{"compound": "K2MgSnTe4", "space_group": "I-42m", "system": "(100) surface, 17.1 Å film", "method": "DFT-HSE06", "calculated band gap E_g [eV]": 1.98}
{"compound": "LiNaPb2Br5Cl", "space_group": "No. 1", "method": "PET-OMat-S+D3(BJ) (machine-learned potential)", "ΔE_f [eV per atom]": -1.46}
{"compound": "Pd2InS3", "space_group": "No. 164", "system": "Sn_In center, 1 in 6", "method": "DFT-HSE06", "remark": "doubtful: the cells may differ in a second way, such as a distortion that only some of them made, so their differences needn't come from the stated change", "DOS near E_F (about ±0.4 eV) [states/eV per atom]": 0.225}
{"compound": "FeCoPt2", "space_group": "Cm", "system": "(010) surface, 8.0 Å film", "method": "DFT-PBEsol", "total magnetic moment per atom [μB/atom]": 1.43}
{"compound": "MnFe2Ni2(0001) surface", "space_group": "No. 166", "system": "4.0 Å film", "method": "HISS", "calculated band gap E_g [eV]": 0.00}
{"compound": "Ba2Cu2Cr2TeS5", "space_group": "No. 6", "method": "DFT-r2SCAN", "remark": "doubtful", "CBM effective mass [mₑ]": 0.98}
{"compound": "HfMoZr4N6", "space_group": "Pm", "method": "DFT-r2SCAN", "D_calc [g/cm3]": 8.589, "average nearest-neighbour interatomic distance [Å]": 2.234, "length of lattice vector a [Å]": 5.554, "length of lattice vector b [Å]": 3.215, "length of lattice vector c [Å]": 7.832, "interaxial angle β in the conventional cell [°]": 90.02}
{"compound": "NaBiZr2O6", "space_group": "No. 12", "system": "neutral Va_Zr center, 30-atom cell, from the pure elements", "method": "SevenNet-l3i5 (machine-learned potential)", "defect formation enthalpy ΔH_f [eV]": 10.68}